Calculated properties

DFT-r2SCAN predicts that tantalum tetratelluride (TaTe4) in P4/mcc, no. 124 (uniaxial strain ∥ [001]: +1.6%) has a lowest q = 0 optical phonon frequency ν_opt (minus sign if imaginary) of 30.64 cm⁻¹.

DFT-HSE06 gives TaPd2 in Immm, no. 71 an E_f of -0.58 eV/atom.

DFT-PBEsol gives WRuN in C2/m, no. 12 an average volume per atom of 11.3 Å3/atom.

DFT (LDA) gives ordered Hg0.75Zn0.25S0.25Te0.75 in R3m, no. 160 (+2.4% equibiaxial strain in (11-20)) a strain energy per atom of 7.991 meV/atom and an average in-plane normal stress (+ tensile, − compressive) of 1.824 GPa.

SOGGA11 predicts that MgTiPtZn in F-43m, no. 216 has an E_f of -0.61 eV/atom.

GAM gives Sb3Se2 in R-3m (-2.4% biaxial strain in the (0001) plane) (remark: without LO-TO splitting) an ω_max(Γ) of 193 cm⁻¹.

DFT-r2SCAN predicts that Sr2MoH2 in Fmmm, no. 69 (remark: doubtful: two programs disagree under PBEsol) has a maximum local spin moment of 4.221 Bohr magnetons.

DFT-HSE06 gives Ga3AlP2Sb2 in Cmm2 (+3% uniaxial strain along [001]) a calculated band-gap energy of 0.85 eV.

DFT-PBEsol gives LaYTa2O8 in P2 a hole conductivity effective mass (directional harmonic mean) of 2.039 m₀, a Voigt–Reuss–Hill shear modulus of 67.34 GPa, a Hill Young's modulus EH of 175.6 GPa, a ν (Hill average) of 0.304 and an isotropic aggregate VP of 5.555 km/s.

DFT-r2SCAN gives molybdenum diphosphide (MoP2) in C2/m, no. 12 (+1.5% equibiaxial strain in (001)) a distance from P to its farthest first-shell neighbor of 2.760 Å and an out-of-plane strain normal to (001) of -0.933 %.

MACE-MPA-0 (machine-learned potential) predicts that Ti2Pd3 in C2/m, no. 12 (remark: without LO-TO splitting) has an ω_max(Γ) of 210 cm⁻¹.

r²SCAN+SOC predicts that AuCu5 in P-62m has an average volume per atom of 12.5 Å3/atom.

HSEsol gives SrLa2Hg3 in P4/mmm, no. 123 a calculated band-gap energy of 0.00 eV.

DFT-HSE06 gives Rh3Ag2Sb in P-3m1 (-2.4% biaxial strain in the (0001) plane) an average volume per atom of 15.2 Å3/atom.

PET-OMat-S (machine-learned potential) predicts that SrAl2C2 in P-3m1, no. 164 (+0.5% equibiaxial strain in (0001)) has an average volume per atom of 14.5 Å3/atom.

RPA@r²SCAN predicts that SnSi2C3 in Imm2, no. 44 has an alloy formation enthalpy from the F-43m parent compounds SiC and SnC of 50.96 meV/atom.

PET-OMat-S (machine-learned potential) gives Ba2CaSnTe4 in P2/m, no. 10 an incompressibility of 32 GPa.

BEEF-vdW gives ZrS2Br2 in C2/m, no. 12 (+1% equibiaxial strain in (001)) an average volume per atom of 29.4 Å3/atom.

DFT-HSE06 predicts that BeCdZn2S4 in R3m, no. 160 (-3% equibiaxial strain in (0001)) has a calculated band-gap energy of 2.61 eV.

DFT (LDA) predicts that In2B5P3As4 in R3m has a N(E) within ~0.4 eV of EF of 0.226 states/eV per atom.

DFT-PBEsol predicts that Au3NbSe2Te2 in Cmm2 has a hole conductivity effective mass (directional harmonic mean) of 0.292 m₀, a Voigt–Reuss–Hill shear modulus of 18.64 GPa, a Hill Young's modulus EH of 47.40 GPa, a ν (Hill average) of 0.272 and an isotropic aggregate VP of 2.712 km/s.

DFT-PBEsol predicts that ordered Rb0.5K0.5TlCu2Te2 in C2/m, no. 12 has a hole conductivity effective mass (directional harmonic mean) of 0.350 m₀, a Voigt–Reuss–Hill shear modulus of 18.47 GPa, a Hill Young's modulus EH of 47.40 GPa, a ν (Hill average) of 0.283 and an isotropic aggregate VP of 3.067 km/s.

DFT-HSE06 predicts that BaCoIrCu in Cm, no. 8 has a calculated band-gap energy of 0.00 eV.

DFT-r2SCAN predicts that MgGa2SeS2Te in P1, no. 1 has an ε(0) of 8.8.